Formula & Symmetry & System & Theory & Remark & ΔE_sub [eV] \\
\hline
cubic BaFeO3 & Pm-3m & Zr substituting for Ba, 1 in 8 & r²SCAN & doubtful: it includes the strain energy of another functional's geometry & -1.88 \\
AgAs3Ca2Cu4 & C222 & substitutional silicon on the arsenic site (4-fold site), 1 out of 9 & optPBE-vdW & doubtful: it includes the strain energy of another functional's geometry & 0.45 \\
Cu2MgSe4Sn & P-42m & substitutional iodine on the selenium site, 1 out of 16 & PET-OMat-S (machine-learned potential) & - & 0.45 \\
Mg3Y3CuSi2 & P-62m & Lu substituting for Y, 1 in 9 & r²SCAN & - & 0.20 \\
Cd2ZnSe3 & Imm2 & As substituting for Se (next to 2 Cd and 2 Zn), 1 in 15 & SevenNet-0 (machine-learned potential) & - & 1.32 \\
Al2Pd & Pnma & substitutional gallium on the aluminum site (10-fold site), 1 out of 16 & rev-vdW-DF2 & doubtful: it includes the strain energy of another functional's geometry & 0.10 \\
IrGe4 & P3121 & Re substituting for Ir, 1 in 6 & HSE & doubtful: it includes the strain energy of another functional's geometry & 1.93 \\
Au & - & substitutional sodium atom, 1 out of 27 & MACE-MPA-0 (machine-learned potential) & - & -0.74 \\